First-principles data

DFT (PBEsol) gives the band of the Si-O stretch of OH bonded to Hf and Si (one mode per cell) at the reacting site after the step Hf-O-H* + AlMe3 → Hf-O-AlMe2* + CH4 (earlier: HfCl4 binds at O-H and loses Cl as HCl, then H2O replaces the grafted group's Cl with OH, releasing HCl (three times)) on α-cristobalite SiO2(101) with 4.9 single silanols per nm² (1.6 nm² cell) (remark: the product may have lower forms) a mean length of the stretching bonds of 1.692 Å.
DFT (PBEsol) predicts that the band of the N-C stretch of CH3 bonded to N (mixed with the C-C stretch of CH3 bonded to C; the lower in wavenumber of 2 such; 3 modes per cell) at the reacting site after the step Hf(NEtMe)4 → Hf(NEtMe)3* + NEtMe* on p(2×2) asymmetric-dimer phase of bare Si(100) (1.2 nm² cell) (remark: the product may have lower forms) has a mean length of the stretching bonds of 1.458 Å.
DFT (PBEsol) gives the band of the C-O stretch of CO bonded to Ru (the higher in wavenumber of 2 such; one mode per cell) at the reacting site after the step Ru(dmbd)(CO)3 → Ru(dmbd)(CO)2* + CO (dmbd = 2,3-dimethylbutadiene) on hydroxyl-covered (0001) face of alpha-Al2O3 with 15.3 bridged OH groups/nm² (1.4 nm² cell) (remark: the product may have lower forms) a mean length of the stretching bonds of 1.166 Å.
rev-vdW-DF2 gives the band of the symmetric N-H stretch of weakly hydrogen-bonded NH2 bonded to Hf and Si (one mode per cell) at the reacting site before the step N-Hf(NH2)(NMe2)2* + NH3 → N-Hf(NH2)2(NMe2)* + HNMe2 (earlier: Hf(NMe2)4 binds at N-H and loses NMe2 as HNMe2, then NH3 replaces the grafted group's NMe2 with NH2, releasing HNMe2) on β-Si3N4(0001) with 6.0 NH2 and 6.0 NH per nm² (1.5 nm² cell) a mean length of the stretching bonds of 1.027 Å.
DFT (PBEsol) gives the band of the antisymmetric C-H stretch of CH3 bonded to Ru and Si (2 modes per cell) at the reacting site before the step SiMe3* → SiMe2* + Me* (earlier: SiMe3(NMe2) dissociates at its bond to NMe2) on clean Ru(0001) (1.0 nm² cell) a mean length of the stretching bonds of 1.103 Å.
r2SCAN+rVV10 predicts that the band of the O-H stretch of OH bonded to Ga and In (one mode per cell) at the reacting site before the step O-H* + O-HfCl3* → (O)2HfCl2* + HCl (earlier: HfCl4 binds at O-H and loses Cl as HCl) on a-InGaZnO4 (6.9 OH/nm²) (1.2 nm² cell) (remark: one small patch, and a learned potential made the glass) has a mean length of the stretching bonds of 0.964 Å and a Cartesian force constant between the bond's two atoms (along the bond) of 49.1 eV/Å².
r2SCAN+rVV10 gives the band of the Mo-C stretch of CH3 bonded to Mo and Si (mixed with the skeletal bend at Si bonded to three C and three Mo; symmetric Mo-Si stretch of Si bonded to three C and three Mo; one mode per cell) at the reacting site before the step Cl* + SiMe3* → SiMe3Cl (earlier: SiMe3Cl dissociates at its bond to Cl) on clean Mo(110) (1.1 nm² cell) a mean length of the stretching bonds of 2.625 Å, a Cartesian force constant between the bond's two atoms (along the bond) of 1.4 eV/Å² and a share of the named motion in the band of 36 %.